Formula & Space group & Theory & Result \\
\hline
W4TaSi10 & I4/mmm & DFT (r2SCAN) & imaginary part of the dielectric constant due to interband transitions at 0.5 eV 12; imaginary part of the dielectric constant due to interband transitions at 0.75 eV 9.1; imaginary part of the dielectric constant due to interband transitions at 1 eV 11; imaginary part of the dielectric constant due to interband transitions at 1.25 eV 8.1; imaginary part of the dielectric constant due to interband transitions at 1.5 eV 7.6; imaginary part of the dielectric constant due to interband transitions at 2 eV 9.1 \\
PbAg2Cs3F9 & P-3m1 & DFT (r2SCAN) & DOS at the Fermi level (SOC included) 0.27 per eV per atom \\
ScTa5C6 & C2/m & DFT (r2SCAN) & Ta–C nearest-neighbor distance 2.22 angstrom; Sc–C nearest-neighbor distance 2.25 angstrom \\
Nb2TaScC4 & P2/m & DFT (r2SCAN) & real part of the relative permittivity at 633 nm 4.4; ε″(633 nm) 7.9 \\
RhPd3Na4O8 & C2/m & DFT (r2SCAN) & charge-current spin polarization Pj -100 % \\
SnCo4S8 & F-43m & DFT (r2SCAN) & conduction-band density-of-states effective mass 0.78 mₑ; effective DOS Nc (T = 300 K) 1.7e+19 cm⁻³; gap to the next-higher conduction band 0.35 eV; effective mass of holes 4.2 mₑ; density-of-states mass md* for holes 19 mₑ; NV (300 K) 2.1e+21 cm⁻³ \\
Rh3ZrSi2 & C2/m & DFT (r2SCAN) & Rh–Si nearest-neighbor distance 2.28 angstrom; Zr–Rh nearest-neighbor distance 2.88 angstrom; Zr–Si nearest-neighbor distance 2.91 angstrom \\
NpMnZn2O6 & R-3 & r2SCAN+U & magnitude of the Mn spin magnetic moment with spin-orbit coupling 4.10 Bohr magnetons; magnitude of the Np spin magnetic moment with spin-orbit coupling 1.24 Bohr magnetons; net spin moment with SOC 5.93 μB per formula unit \\
V3Rh5 & Amm2 & DFT (r2SCAN) & 3d-projected local density of states at the Fermi level per eV per vanadium atom 0.80; 4d-projected local density of states at the Fermi level per eV per rhodium atom 0.34 \\
double perovskite ReMnCa2O6 & - & r2SCAN+U & bulk elastic modulus 141 GPa \\
AlMgLa2 & P4/mmm & DFT (r2SCAN) & colour parameter L* 82; a* 0.00; CIELAB yellow-blue coordinate b* 2; CIELAB chroma 2 \\
HgRb2F6 & Fm-3m & hybrid DFT (HSE06) & largest unsigned sphere-projected magnetic moment among mercury sites 0.59 Bohr magnetons; largest unsigned sphere-projected magnetic moment among fluorine sites 0.24 Bohr magnetons \\